DFT results

We ran DD-r²SCAN on the Sn–H complex (Sn(Si)–H(i)) in quartz (silicon(IV) oxide) (space group P3221, #154) (most favourable atomic arrangement for each defect charge) (remark: not checked against measurements) and found that its lowest of the three principal elastic dipole components, charge +1, Fermi level pinned to the VBM (positive = lattice dilation) is -1.0 eV, its P2 (principal elastic dipole components ordered P1 ≤ P2 ≤ P3, positive = expansive), q = +1, EF = E_VBM is 1.7 eV and its maximum principal elastic dipole, charge +1, EF − E_VBM = 0 (positive for expansion) is 6.0 eV.

When Be on Si's site next to Be on Si's site in 4H-SiC (space group P63mc) (in its lowest form at each charge) is calculated with HSEsol (remark: the pair may not be bound; not checked against measurements), the lowest of the three principal elastic dipole components, charge -2, Fermi level pinned to the VBM (positive = lattice dilation) is -11.1 eV, the P2 (principal elastic dipole components ordered P1 ≤ P2 ≤ P3, positive = expansive), q = -2, EF = E_VBM is -0.2 eV and the maximum principal elastic dipole, charge -2, EF − E_VBM = 0 (positive for expansion) is 7.8 eV.

When the Cu–Si complex (Cu(Ga)–Si(As)) in zinc-blende gallium monoarsenide (most favourable atomic arrangement for each defect charge) is calculated with HSE (remark: the pair may not be bound), the lowest of the three principal elastic dipole components, charge -3, Fermi level pinned to the VBM (positive = lattice dilation) is -0.6 eV, the P2 (principal elastic dipole components ordered P1 ≤ P2 ≤ P3, positive = expansive), q = -3, EF = E_VBM is -0.6 eV and the maximum principal elastic dipole, charge -3, EF − E_VBM = 0 (positive for expansion) is -0.3 eV.

When the Hf–Zn complex (Hf(Al)–Zn(Al)) in w-aluminium nitride (most favourable atomic arrangement for each defect charge) is calculated with r²SCAN (remark: not checked against measurements), the lowest of the three principal elastic dipole components, charge +1, Fermi level pinned to the VBM (positive = lattice dilation) is 13.4 eV, the P2 (principal elastic dipole components ordered P1 ≤ P2 ≤ P3, positive = expansive), q = +1, EF = E_VBM is 15.2 eV and the maximum principal elastic dipole, charge +1, EF − E_VBM = 0 (positive for expansion) is 15.5 eV.

When the As–As complex (As(B)–As(B)) in cubic boron monoarsenide (space group F-43m, #216) (most favourable atomic arrangement for each defect charge) is calculated with DD-r²SCAN (remark: not checked against measurements), the lowest principal elastic dipole moment at charge 0 (positive sign: defect expands the lattice) is 21.3 eV, the intermediate eigenvalue of the elastic dipole tensor in charge state 0 (positive for lattice expansion) is 31.5 eV and the largest principal value of the elastic dipole tensor in charge state 0 (positive for lattice expansion) is 38.8 eV.

We ran DD-r²SCAN on the Al–Hf complex (Al(La)–Hf(La)) in A-type lanthanum sesquioxide (most favourable atomic arrangement for each defect charge) (remark: not checked against measurements) and found that its lowest of the three principal elastic dipole components, charge -1, Fermi level pinned to the VBM (positive = lattice dilation) is -15.9 eV, its P2 (principal elastic dipole components ordered P1 ≤ P2 ≤ P3, positive = expansive), q = -1, EF = E_VBM is -8.8 eV and its maximum principal elastic dipole, charge -1, EF − E_VBM = 0 (positive for expansion) is -1.3 eV.

We ran r²SCAN on the F–Hf complex (F(O)–Hf(Al)) in θ-aluminum(III) oxide (space group C2/m, #12) (most favourable atomic arrangement for each defect charge) (remark: the supercell may bias an open shell's anisotropy; not checked against measurements) and found that its lowest of the three principal elastic dipole components, charge -1, Fermi level pinned to the VBM (positive = lattice dilation) is 15.9 eV, its P2 (principal elastic dipole components ordered P1 ≤ P2 ≤ P3, positive = expansive), q = -1, EF = E_VBM is 20.5 eV and its maximum principal elastic dipole, charge -1, EF − E_VBM = 0 (positive for expansion) is 21.5 eV.

We ran DD-r²SCAN on the Hf–vacancy complex (Hf(Al)–V(O)) in rhombohedral lanthanum aluminium oxide (space group R-3c, #167) (most favourable atomic arrangement for each defect charge) (remark: rough, as the host's stress is far from linear; the supercell may bias an open shell's anisotropy; not checked against measurements) and found that its lowest of the three principal elastic dipole components, charge -1, Fermi level pinned to the VBM (positive = lattice dilation) is 15.2 eV, its P2 (principal elastic dipole components ordered P1 ≤ P2 ≤ P3, positive = expansive), q = -1, EF = E_VBM is 17.6 eV and its maximum principal elastic dipole, charge -1, EF − E_VBM = 0 (positive for expansion) is 20.6 eV.

We ran DD-r²SCAN on the Cd–P complex (Cd(Ga)–P(N)) in wurtzite gallium mononitride (space group P63mc, #186) (most favourable atomic arrangement for each defect charge) (remark: the pair may not be bound; not checked against measurements) and found that its lowest of the three principal elastic dipole components, charge -1, Fermi level pinned to the VBM (positive = lattice dilation) is 28.0 eV, its P2 (principal elastic dipole components ordered P1 ≤ P2 ≤ P3, positive = expansive), q = -1, EF = E_VBM is 29.4 eV and its maximum principal elastic dipole, charge -1, EF − E_VBM = 0 (positive for expansion) is 29.4 eV.

We ran r²SCAN on the N–N complex (N(O)–N(O)) in monoclinic hafnium(IV) oxide (most favourable atomic arrangement for each defect charge) (remark: the spin is unsure; the supercell may bias an open shell's anisotropy; not checked against measurements) and found that its lowest of the three principal elastic dipole components, charge +2, Fermi level pinned to the VBM (positive = lattice dilation) is 1.6 eV, its P2 (principal elastic dipole components ordered P1 ≤ P2 ≤ P3, positive = expansive), q = +2, EF = E_VBM is 5.8 eV and its maximum principal elastic dipole, charge +2, EF − E_VBM = 0 (positive for expansion) is 11.3 eV.

We ran HSE on Zr on Ga's site next to interstitial H in beta-Ga2O3 (space group C2/m) (in its lowest form at each charge) (remark: not checked against measurements) and found that its lowest principal elastic dipole moment at charge 0 (positive sign: defect expands the lattice) is 10.5 eV, its intermediate eigenvalue of the elastic dipole tensor in charge state 0 (positive for lattice expansion) is 14.5 eV and its largest principal value of the elastic dipole tensor in charge state 0 (positive for lattice expansion) is 15.7 eV.

When the C–Sr complex (C(O)–Sr(Hf)) in hafnium zirconate (space group Pc, #7) (atomically ordered alloy, global-minimum geometry for each charge state q) is calculated with r²SCAN (remark: not checked against measurements), the lowest principal elastic dipole moment at charge 0 (positive sign: defect expands the lattice) is 16.1 eV, the intermediate eigenvalue of the elastic dipole tensor in charge state 0 (positive for lattice expansion) is 23.8 eV and the largest principal value of the elastic dipole tensor in charge state 0 (positive for lattice expansion) is 36.2 eV.